compound, symmetry, case, method, result
CrFeO3, R32, +1.5% biaxial strain in the (11-20) plane, PET-OMat-S (machine-learned potential), E_strained − E_unstrained 4.604 meV per atom; half-trace of the in-plane stress tensor (compression negative) 4.639 GPa
spinel MnO2, -, -0.75% equibiaxial strain in (001), CHGNet 0.3.0+D3(BJ) (machine-learned potential), E_strained − E_unstrained 0.440 meV per atom; half-trace of the in-plane stress tensor (compression negative) -0.820 GPa
ordered Cs0.25K0.75Cl, Pm-3m, +0.8% equibiaxial strain in (001), PBE, E_strained − E_unstrained 0.358 meV per atom; half-trace of the in-plane stress tensor (compression negative) 0.276 GPa
MnFe2, C2/m, +1.2% uniaxial strain along [001], MACE-MPA-0 (machine-learned potential), E_strained − E_unstrained 1.192 meV per atom; axial stress under uniaxial loading (tensile positive) 2.858 GPa
Ru2Cl3Br3, Pm, "+1% biaxial strain in the (001) plane, other dimensions held", PBE+D3(BJ), E_strained − E_unstrained 1.144 meV per atom; half-trace of the in-plane stress tensor (compression negative) 0.595 GPa
trigonal Te, P3_121, +1.5% [11-20] uniaxial strain, PBE+rVV10L, E_strained − E_unstrained 0.534 meV per atom; axial stress under uniaxial loading (tensile positive) 0.351 GPa
As2Se3, -, "2D sheet, biaxial strain ε∥ = +2.4%", PBE+D3, E_strained − E_unstrained 4.384 meV per atom; mean in-plane stress (σxx + σyy)/2 (negative in compression) 0.639 N/m
Nb2Se3 (niobium selenide), P2_1/m, -2.4% [100] uniaxial strain, PET-OMAD-S (machine-learned potential), E_strained − E_unstrained 3.308 meV per atom; axial stress under uniaxial loading (tensile positive) -2.204 GPa